formula, space group, case, theory, remark, result
amorphous In-Zn-O with In:Zn = 2:1, -, "O atom (bonded to 3 In and 1 Zn; 3.08 Å from the defect) at an O vacancy (charge +2; the missing O was bonded to 3 In; nearest metals In at 2.2 Å, In at 2.4 Å, In at 2.6 Å, In at 3.2 Å and Zn at 3.3 Å)", LAK on r²SCAN geometries, "such values missed their lab check; a learned potential made the glass; the sign means little, as η is near 1", ¹⁷O C_Q 2.80 MHz
gallium dangling bond back-bonded to three nitrogen atoms near the interface of Al2O3 with the (0001) surface of Al0.25Ga0.75N, -, "0.9 Å into the Al0.25Ga0.75N from interface 1, the Ga face, (0001), of Al0.25Ga0.75N against Al2O3, total charge 0, reaction: Ga• + NH3 → Ga-NH2 + H", r²SCAN + harmonic transition-state theory, "one path at one site in one model; the released atom ends up bonded, not free; only H's modes are counted, with one too many at the saddle; no tunnelling; not checked against measurements", k_H/k_D for the reverse reaction at 125 °C 1.0; k_H/k_D for the reverse reaction at 400 °C 1.0
"Mg and Hf co-doped wurtzite AlN (16.7% and 16.7% of cation sites, respectively)", -, "single-domain (0001) epitaxial film, 0% biaxial strain, alloy modeled by one Al32Mg8Hf8N48 SQS", r²SCAN+rVV10, -, electronic (clamped-ion) part of the piezoelectric coefficient e33 -0.45 C/m²; internal-strain contribution to the piezoelectric constant e33 2.81 C/m²; clamped-ion C33 397 GPa
4H-SiC, -, "nickel substitutional on carbon, polytype 4H, cubic (k) C lattice site, charge state 0", HSE06, "from a small supercell, whose images affect the defect strongly", Ni self-force constant along the softest principal axis 12.7 eV/Å²; intermediate principal value of the onsite force-constant tensor Φ_ii of the nickel atom 18.4 eV/Å²; maximum principal value of the onsite force-constant tensor Φ_ii of the nickel atom 33.2 eV/Å²
interstitial F in amorphous In-Ga oxide (In:Ga = 2:1), -, "at a site where it rests at charge -1 as a fluoride ion, with F bonded to In at 2.12 Å, In at 2.29 Å, In at 2.38 Å, Fermi level at the conduction band minimum, against ½F2", HSE06 (relaxed in HSE06), a learned potential made the glass; not checked against measurements; one site in one model, formation energy in charge state -1 -2.80 eV
diamond-cubic Ge, Fd-3m, "Cu on Ge's site, net spin 2 μB at charge -1 and 1 μB at charge -2", DD-r²SCAN, "the spin is unsure; depends on the cell's size; from an extrapolated curve; such barriers missed their lab check, and real ones can be far lower", "E_b,n (classical, CC diagram, q = -1 before capture) 0.27 eV; ΔE_b for hole capture, q = -2 (classical, from potential energy curves along the configuration coordinate) 1.04 eV"
Si, -, "arsenic-sulfur pair (As_Si–S_Si), net charge +1 e", r2SCAN, such values missed their lab check; one k-point can split like atoms by about 0.3 eV; the frozen core may make Si's shifts 10 to 20% too large, "Si 2p ΔBE (initial state, defective minus perfect crystal, 3-atom average at 2.9 Å from the defect center) 1.16 eV; Si 2p ΔBE (initial state, defective minus perfect crystal, 3-atom average at 3.3 Å from the defect center) 0.46 eV; Si 2p ΔBE (initial state, defective minus perfect crystal, 2-atom average at 3.9 Å from the defect center) 0.42 eV; Si 2p ΔBE (initial state, defective minus perfect crystal, 5-atom average at 4.1 Å from the defect center) 0.28 eV; Si 2p ΔBE (initial state, defective minus perfect crystal, 3-atom average at 4.7 Å from the defect center) 0.24 eV"
"a-SiOₓ (x = 1.5, Si44O66 model)", -, "reaction Si-O + H2O → Si-OH + H-O of one molecule with one Si-O bond, at a single typical bond 1.64 Å long, where the attacked silicon has 4 Si–O bonds and the leaving oxygen has 2 O–Si bonds 124° apart, ahead of the molecule's arrival", r²SCAN+rVV10, the glass is a bond-switching model, net Bader charge of the silicon atom under attack 3.25 e; Bader charge on the leaving O atom -1.64 e
amorphous HfO2 surface with an OH density of 6.7 nm⁻², -, "reaction [I]* + Hf(NMe2)4 → NMe2* + [I]Hf(NMe2)3 (Hf(NMe2)4 = tetrakis(dimethylamido)hafnium) at a full inhibitor layer of iodoethane (bound by EtI → C2H5* + I*; 1.7 per nm²), surface cell area 1.19 nm²", optB88-vdW//r²SCAN+rVV10, "not checked against measurements; from a constrained structure, not a true saddle; one patch of a glass that a learned potential made; the constraint may raise the top", TS energy relative to separated reactants -0.63 eV
gas-phase dissociation SiMe(OMe)3 → Si(OMe)3 + CH3, -, -, PBE0-D3(BJ)//ωB97X-D3(BJ), not checked against measurements, bond dissociation energy at 0 K 3.99 eV
gas-phase dissociative ionization e⁻ + ZnEt(OMe) → ZnEt⁺ + OCH3 + 2 e⁻, -, -, CCSD(T)//ωB97X-D3(BJ), not checked against measurements, thermodynamic threshold (T = 0 K) 10.79 eV
the aqueous cleavage of the Ta-O bond of TaO(OH)2-OTaO(OH)2 (a cluster model of Ta2O5) by F⁻, -, "3 further explicit waters, etchant at 1 mol/L, a path on which the metal first binds the new group", ωB97M-V/SMD//B3LYP-D4, "this method missed its lab check; the metal has fewer neighbors than in many solids, so may react far more easily than its film; the metal may hold too few waters; ωB97M-V's barriers on metals are below measured ones; forms with a further bridge, which can be much lower, were left out", Δ‡G at 25 °C (greatest increase from the reactants or any preceding local minimum) 57.1 kJ mol⁻¹; decadic logarithm of the Eyring–Polanyi rate per bond in s⁻¹ at 25 °C with etchant at 1 mol dm⁻³ 2.8
B–F bond scission of BF* to B* + F* over Mo(111), -, -, optB88-vdW//rev-vdW-DF2, not checked against measurements, Δ_rE for separately adsorbed species -0.16 eV
borophosphosilicate glass with three B and two P to 14 Si (modelled as Si28B6P4O75), -, "reaction P=O + NH3 → P(NH2)-OH of one molecule with one P=O bond, at one 1.45 Å bond picked as typical, with the attacked P bonded to O at 1.45, O at 1.56, O at 1.57 and O at 1.58 Å, and the double bond's O to 1 P", r²SCAN+rVV10, the glass is a bond-switching model, zero-point contribution to the precursor-state energy (referenced to the gas-phase molecule and pristine glass) 0.05 eV; transition-state ΔZPE with respect to the free molecule and the bare glass -0.01 eV; zero-point energy correction to the reaction energy (relative to the free gas and the empty glass) 0.13 eV
polar orthorhombic (Pca21) ZrO2 with Ge on 3.12% of the cation sites and uncompensated vacancies on 1.56% of the O sites, -, "stress-free, one quasi-random Zr31GeO63 cell", PBEsol, not checked against measurements, VRH bulk modulus 192 GPa; G_H 97 GPa
Ruddlesden-Popper phase Sr4Ti3O10, -, "stress-free, space group Cmce, the ideal Ruddlesden-Popper cell's axes a ≤ b, single domain at 0 K and fixed strain", PBEsol, the same calculation in r2SCAN+rVV10 missed its lab check; a very soft mode makes the permittivity uncertain along one axis; functionals disagree over twofold along one direction; the soft mode is very sensitive to the pseudopotentials, total (electronic + ionic) dielectric constant along a 720; zero-frequency dielectric constant for E ∥ b 720; static permittivity ε_c 39.9
"fluorinated β-Ga2O3(010), θ(F) = 11.6 nm⁻²", -, "reaction Ga* + 3 F* + 3 HCl(g) → Ga vacancy + GaCl3(g) + 3 HF(g) at a top Ga atom (originally bonded to 3 F and 2 O), 1.37 nm² supercell", ωB97M-V//r²SCAN+rVV10, "r2SCAN+rVV10 missed its lab check on which materials etch; the surface is metastable, as it has a lower form", net reaction energy per atom removed 3.72 eV
gas-phase silylation Rh(CH2CHCHCH2)Cp + SiH4 → Rh(CH2CHCHCH2)(SiH3) + CpH, -, -, ωB97M-V//ωB97X-D3(BJ), "not checked against measurements; the saddle lies below the separated products; part of the path wasn't followed, so the barrier may be higher; a far lower saddle may exist", H(TS) − H(separated reactants) at 298 K on the singlet (S = 0) surface 129.6 kJ mol⁻¹
wurtzite Al0.75Sc0.25N with La on 8.33% of the cation sites, -, "(0001) film at 0% biaxial strain, one quasi-random Al32Sc12La4N48 cell, uniform polarization reversal through the layered hexagonal structure", PBEsol, not checked against measurements, "polarization reversal barrier 296.5 meV per formula unit; E_reversed − E_initial (dopants fixed in place) 20.5 meV per formula unit; ferroelectric polarization P_s along c, half of the total reversal 2P_s 109.0 μC/cm²"
"H interstitial in an amorphous HfO2 stack sandwiched between TiN(111) electrodes, with 5.2 more O atoms per nm²", -, "at interface 1, 8.9 Å from the electrode's outer plane, in amorphous HfO2, 8.6×10¹³ per cm²", LAK, one site in one model; the defect moves or rebonds away from this site; includes a wider rearrangement of the stack; only one void was searched; not checked against measurements, "defect formation energy for electrons exchanged with the electrode Fermi level, with respect to H2 molecules -2.46 eV"
cubic perovskite NbBaO3, -, r2SCAN lattice parameters and atomic positions, r²SCAN + spin-orbit coupling, -, v_F (Fermi-surface average) 6.76 ×10⁵ m/s
gaseous RuF2, -, name: ruthenium difluoride, ωB97M-V//ωB97X-D3(BJ), -, ruthenium 4d content of the orbital vacated by vertical electron removal 49 %; ruthenium 5s content of the orbital vacated by vertical electron removal 30 %; fluorine 2p content of the orbital vacated by vertical electron removal 16 %; fraction of the vertically ionized orbital outside the occupied free-atom shells 5 %; RMS radius of the orbital vacated by vertical ionization 1.4 Å
Zn substituting for one Ru atom at a depth of 1.3 Å in Al-terminated RuAl(100), -, -, RPBE on rescaled rev-vdW-DF2 geometries, the same calculation in rev-vdW-DF2 missed its lab check on pure metals, E_f(Zn_Ru) with respect to solid Zn and Ru 1.26 eV; energy of segregation from the corresponding site 4.3 Å deep to this site (negative if favorable) 0.83 eV
β-Si3N4, P63/m, "C on Si's site next to Ge on Si's site, charge 0, Cs symmetry, local vibrational mode: the 2nd highest of 4, in a phonon gap", r2SCAN, "its lab check passed, but had no case like this", ¹²C→¹³C isotope shift of the harmonic frequency for the defect's C atom -6.8 cm-1
gas-phase ion-pair formation e⁻ + Mo(NtBu)Me → MoMe⁻ + NtBu⁺ (rearranged) + e⁻, -, -, r²SCAN-D4//ωB97X-D3(BJ), not checked against measurements, thermodynamic threshold (T = 0 K) 9.60 eV
Ir(111) with 8.8 O per nm² on its terrace, -, "etch step *IrO + *O → IrO2(g) (the Ir is an adatom, and takes O from the terrace), 1.02 nm² cell", rev-vdW-DF2//r²SCAN+rVV10, not checked against measurements; a higher saddle may lie on the way; a structure isn't fully relaxed; the open-shell product is less sure, overall activation barrier including product desorption (maximum energy increase from any state to a subsequent one) 3.07 eV
cubic Y2O3, Ia-3, "Cu on Y's site, in its lowest form at each charge", HSE06, not checked against measurements, (2-/-) charge transition level above the VBM 3.52 eV; rate of change with pressure of E_T − E_V for the (-1/-2) level 52 meV/GPa; ∂(E_CBM − ε(-1/-2))/∂P -23 meV/GPa
a-InGaZnO (In:Ga:Zn = 1:3:2), -, "Zn atom (neighbours O at 1.92, 1.94 and 2.21 Å; H at 1.65 Å; nearest metal Zn at 2.93 Å; 1.65 Å from the defect) at an O vacancy holding one H (charge 0; as H on metal; the missing O was bonded to 1 In, 1 Ga and 1 Zn; nearest metals Zn at 1.9 Å, In at 2.2 Å, Ga at 2.9 Å, Zn at 3.3 Å and Zn at 3.7 Å)", HSE06 on r²SCAN geometries, not checked against measurements; a learned potential made the glass; the isotropic part lacks core polarization; this form is never the stable one in HSE06, ⁶⁷Zn Fermi contact coupling constant 63.3 MHz; principal ⁶⁷Zn hyperfine coupling constant of smallest magnitude 60.0 MHz; intermediate-magnitude principal value of the ⁶⁷Zn hyperfine tensor 61.0 MHz; zinc-67 principal hyperfine parameter A of largest magnitude 68.8 MHz
a 2-atom Ir cluster on Co(0001), -, "lowest form found, unreacted with the surface", RPBE, the same calculation in r2SCAN+rVV10 missed its lab check, "energy per atom to break the cluster up completely into isolated adatoms on the surface 0.16 eV; energy to remove one atom from the cluster as an isolated adatom 0.33 eV; excess energy per atom relative to the bulk metal 1.39 eV; E_bind per atom, free-atom reference (positive = stable) 5.14 eV"
the reaction Cu(vtms)* → Cu* + vtms* on Al-terminated θ-CuAl2(001), -, "vtms: vinyltrimethylsilane, SiC5H12", harmonic transition-state theory on RPBE//rev-vdW-DF2, the saddle has no imaginary mode on a rigid slab; the surface itself rearranges, log10 k_fwd (s⁻¹) at 200 °C 6.0; log10 k_fwd (s⁻¹) at 300 °C 6.9; log10 k_fwd (s⁻¹) at 400 °C 7.6
Nb, Im-3m, interstitial F, PBEsol, not checked against measurements, ΔE_f relative to the most stable F site 0.00 eV
ScAl3, Pm-3m, "isolated 1.89 nm thick (111) slab, 8 atomic layers thick, top surface covered by an ordered oxygen overlayer at 3.5 atoms nm⁻²", PBEsol on rescaled r²SCAN geometries, this method missed its lab check on elements' work functions, WF (avg. of top and bottom faces) 4.31 eV